DFT results

Crystal	Functional	Computed smallest direct gap [eV]
chalcopyrite beryllium silicon nitride	HSE06 hybrid DFT	4.836